Simulation summary

Compound  Symmetry  System  Method  Remark  Result
H/Si(001)-(2×1) (fully covered apart from the reacting sites)  -  band of the antisymmetric Ge-H stretch of GeH3 bonded to Si (4 modes per cell) at the reacting site after the step Ge2H6(g) → GeH3* + GeH3* (at the two atoms of one dimer (bare Si and bare Si)), cell area 2.4 nm²  DFT (PBEsol)  not checked against measurements; the product may have lower forms  IR intensity per cell with the field normal to the surface 19 km/mol
a Si dangling bond (backed by two Ge and one Si) near the interface of HfO2/SiO2 on Si0.75Ge0.25(001) strained to Si  -  0.6 Å into the Si0.75Ge0.25 from interface 4, the lower (001) face of Si0.75Ge0.25 against SiO2, total charge 0, reaction: Si-H → H in one of that atom's back bonds  HISS + transition-state theory with a kT/h prefactor  one path at one site in one model; the same calculation in HSE06 missed its lab check  log10 of the ZPE-corrected forward rate constant in s⁻¹ at 125 °C -8.3; log10 of the ZPE-corrected forward rate constant in s⁻¹ at 400 °C 0.6; base-10 logarithm of the reverse rate constant (s⁻¹) including zero-point energy at 125 °C 9.8; base-10 logarithm of the reverse rate constant (s⁻¹) including zero-point energy at 400 °C 11.3
amorphous In-Ga-Zn oxide (In:Ga:Zn = 3:1:2)  -  O atom (bonded to 3 In and 1 Zn; 2.68 Å from the defect) at an O vacancy holding one H (charge +1; as H on metal; the missing O was bonded to 2 In and 2 Zn; nearest metals Zn at 1.8 Å, In at 2.1 Å, In at 2.5 Å, Zn at 2.6 Å and In at 3.1 Å)  r2SCAN meta-GGA  not checked against measurements; a learned potential made the glass; without the cell's charged background, about 0.2 eV higher per unit of positive charge; with the core hole its sign may differ  initial-state chemical shift of the O 1s binding energy from its mean in the defect-free film 0.06 eV; change in the atom's initial-state O 1s binding energy on introducing the defect 0.11 eV
C_O in the TaN(001)/a-SiO2/TaN(001) stack with 4.0 excess O per nm²  -  2.3 Å from the outermost atomic plane of the electrode at interface 1, coordinated by 1 Si and 1 Ta, 8.0×10¹³ cm⁻²  HSE06 hybrid DFT  one site in one model  Bader electron transfer from the defect to the electrode -0.23; Bader charge on C -1.70 e
an isolated pair of neutral As and Re atoms  -  lowest electronic state found, relative to the separate atoms  scalar-relativistic r2SCAN  not checked against measurements  interaction energy ΔE_int at 0.35 Å 8506.7 eV; interaction energy ΔE_int at 0.4 Å 5791.5 eV; interaction energy ΔE_int at 0.45 Å 4078.4 eV; interaction energy ΔE_int at 0.5 Å 2929.3 eV; interaction energy ΔE_int at 0.6 Å 1532.3 eV; interaction energy ΔE_int at 0.7 Å 844.2 eV
gas-phase reaction SiMe(OMe)3 + NH3 → SiMe(NH2)(OMe)2 + MeOH  -  -  ωB97M(2)//PBE0-D3(BJ)  not checked against measurements; the barrier from the reactants' complex may be much higher  one-step enthalpic barrier at 298 K, measured from the isolated reactants 125.9 kJ/mol
wurtzite InN  P63mc  Ru on In's site  r2SCAN with HSE06 band edges  an unsure finite-size correction; less sure for a partly filled d or f shell; this method missed its lab check  (2+/3+) defect level above the top of the valence band 0.52 eV; (2+/3+) defect level below the bottom of the conduction band 0.16 eV
monoclinic HfO2  P21/c  interstitial Mo, charge +2, spin 1, about Ci symmetry, nucleus: Mo with 6 O at 2.05 to 2.37 Å and 2 Hf at 2.56 Å, part of the defect and with the most spin  HSE06 hybrid DFT  the ground state is unsure  net spin within the atom's Voronoi cell 1.559 electrons; s-projected spin magnetization within the atom's PAW sphere 0.008 electrons; p contribution to the site's PAW-sphere spin magnetisation -0.002 electrons; atomic d spin population ρd (PAW sphere) 1.350 electrons; atomic f spin population ρf (PAW sphere) 0.001 electrons
aqueous [Ni(NH3)3(H2O)3]²⁺  -  octahedral, triplet  ωB97M-V/SMD//B3LYP-D4 with no outer waters  -  Ni–N(ammine) Wiberg bond order 0.23; Wiberg bond index (WBI) of the Ni–water bond 0.13
the gas-phase reaction Ge(NMe2)3(OiPr) → Ge(NMe2)3 + OiPr  -  -  PBE0-D3(BJ)  -  Ge-O bond length to the leaving ligand in the reactant 1.774 angstrom; total Wiberg-Mayer bond index to the leaving ligand 0.75; relaxed force constant (1/compliance constant) of the scissile bond 364 N/m; Q_Bader(L), L = leaving ligand, reactant geometry -0.65 e; electronic dissociation energy to unrelaxed fragments 401 kJ/mol
a-SiO2 functionalized with OH at 4.1 groups/nm²  -  N atom (in a molecule with no bond to the surface; bonded to 2 H and C; accepting an H bond from O) of intact adsorbed (3-aminopropyl)triethoxysilane, adsorbed at a surface density of 0.69 × 10¹⁴ per cm²  PBEsol ΔSCF on r2SCAN+rVV10 geometries  not checked against measurements; one small patch, and a learned potential made the glass; the surface is metastable, as it has a lower form  core-level N 1s binding-energy shift (relative to N bonded to 2 H and C in gaseous APTES) 0.45 eV
SiClI adsorbed on Si-terminated PtSi(011) (axes b < a < c)  -  -  r2SCAN+rVV10//rev-vdW-DF2  the same calculation in rev-vdW-DF2 missed its lab check  formation energy w.r.t. HCl(g) + SiH4(g) + HI(g) + H2(g) -2.38 eV
polar orthorhombic (Pca21) HfO2 with Y on 6.25% of the cation sites and compensating vacancies on 1.56% of the O sites  -  one Hf30Y2O63 quasi-random supercell as a single-domain (111) film, equibiaxial strain of -1%, Voigt axes set with 1 on the long axis and 3 on the polarization vector counted from the fluorite structure  DFT-LDA  not checked against measurements  d33,f (clamped film, out-of-plane) -1.91 pm/V
In-Ga-O in the amorphous phase (In:Ga at. ratio 1:2)  -  In atom (bonded to 6 O; to 5 O without the defect; 3.79 Å from the defect) at interstitial H (charge -1; as H on metal; nearest metals Ga at 1.5 Å, Ga at 2.2 Å, Ga at 2.8 Å, Ga at 3.1 Å and Ga at 3.7 Å)  r2SCAN meta-GGA  not checked against measurements; a learned potential made the glass; usually not the lowest form at this charge; includes a lasting rearrangement of the glass; without the cell's charged background, about 0.2 eV higher per unit of positive charge; with the core hole its sign may differ  initial-state chemical shift of the In 1s binding energy from its mean in the defect-free film 0.01 eV; change in the atom's initial-state In 1s binding energy on introducing the defect -0.26 eV
monoclinic (P21/c) ZrO2 where Y and Ti occupy 12.5% and 6.25% of the cation sites and compensating vacancies occupy 3.12% of the O sites  -  relaxed lattice parameters and positions (zero stress), one Zr26Y4Ti2O62 SQS, no configurational averaging  r2SCAN+rVV10  -  mean static dielectric constant at fixed strain 20.5; smallest principal static relative permittivity, strain-clamped 16.5; intermediate principal static κ at fixed strain 21.0; largest eigenvalue of the static dielectric tensor at fixed strain 24.0
amorphous In-Ga-Zn-O (In:Ga:Zn = 1:3:2)  -  O atom (bonded to 2 Ga and 1 Zn; 2.07 Å from the defect) at interstitial H (charge +1; as a hydroxyl; nearest metals Ga at 2.3 Å, Zn at 2.4 Å, Zn at 2.7 Å, Zn at 2.7 Å and Ga at 3.2 Å)  r2SCAN meta-GGA  not checked against measurements; a learned potential made the glass; without the cell's charged background, about 0.2 eV higher per unit of positive charge; with the core hole its sign may differ  initial-state chemical shift of the O 1s binding energy from its mean in the defect-free film 0.48 eV; change in the atom's initial-state O 1s binding energy on introducing the defect 0.21 eV
bare (0001)-oriented cobalt surface  -  C atom (bonded to 3 H and Si; one of 3 alike) of intact adsorbed SiMe3(NMe2), adsorbed at a surface density of 1.19 × 10¹⁴ per cm²  r2SCAN on r2SCAN+rVV10 geometries  the hole is probably overscreened in this small cell  Bader charge on C in the core-hole state, including the charge of the hole -1.46 e; adsorbate Bader electron gain in the core-hole state (overstates charge transfer) 0.37
single gas-phase pair of neutral Se and Au atoms  -  lowest state identified, atoms colliding head-on, vs. initial relative kinetic energy  scalar-relativistic MP2  not checked against measurements  distance of closest approach at 1000 eV 0.692 angstrom; distance of closest approach at 3000 eV 0.509 angstrom
pristine RuAl (110) facet  -  Cl atom (bonded to Al and 2 Ru of the surface) of reacted HfCl4 (split into Cl3Hf (on Al and Ru) and Cl (on Al and Ru)), adsorbed at a surface density of 1.00 × 10¹⁴ per cm²  r2SCAN on r2SCAN+rVV10 geometries  other products may be lower  Bader effective charge of chlorine in the ground state -0.64 e; Bader charge on Cl in the core-hole state, including the charge of the hole -0.12 e; adsorbate Bader electron gain in the core-hole state (overstates charge transfer) 0.54
perovskite SrTiO3 supercell of 4 formula units with 2 O replaced by N and another 1 O removed  -  lowest-energy configuration found, zero stress, space group P1, pseudocubic axes a ≤ b ≤ c, single-domain response at 0 K and constant strain  DFT (PBEsol)  the same calculation in r2SCAN+rVV10 missed its lab check; the cell is polar, so this may be a frozen ferroelectric's response; omits the quantum motion that keeps real SrTiO3 non-polar  minimum principal static relative permittivity 60.1; intermediate principal static relative permittivity 68.1; largest eigenvalue of the static dielectric tensor 85.4
tetragonal GeO2  -  point defect N_O, charge 0, spin 1/2, about C2v symmetry, nucleus: Ge with 5 O at 1.86 to 1.92 Å and 1 N at 1.91 Å, 1.91 Å from the atom with the most spin, mean of 2 alike  HSE06 hybrid DFT  -  ⁷³Ge NQCC (eQV_zz/h) 33.6 MHz; EFG asymmetry parameter η 0.52; net spin within the atom's Voronoi cell -0.006 electrons; s-projected spin magnetization within the atom's PAW sphere -0.006 electrons; p contribution to the site's PAW-sphere spin magnetisation -0.009 electrons; atomic d spin population ρd (PAW sphere) 0.002 electrons
cubic ordered In0.75Al0.25As  P-43m  point defect P_i, alloy with an ordered atomic arrangement  r2SCAN+rVV10 with HSE06 band edges  a lower state may be missing  zero-phonon energy for hole capture at a centre of charge 0 0.72 eV; relaxation energy for hole capture in charge state 0 0.65 eV
the gas-phase reaction [InH2(OH)]2 → 2 InH2(OH)  -  -  CCSD(T)//PBE0-D3(BJ)  not checked against measurements  ΔH_diss at 298 K 203.5 kJ/mol
wurtzite AlN  P63mc  Si on N's site, net spin 0 μB at charge +5 and 1 μB at charge +4, in a metastable form at charge +4  DD-r2SCAN  the same atoms are lower as another defect; it has rearranged away from the named sites; one charge is never the lowest (negative U); an unsure charge correction; such values missed their lab check  vertical transition energy for radiative electron capture, initial charge state +5 2.64 eV; vertical absorption energy for exciting an electron from the defect at charge +4 to the conduction band 6.39 eV; Eem for hole capture at q = +4 (vertical, if radiative) 0.26 eV; optical ionization energy (vertical) for hole detrapping from charge +5 4.01 eV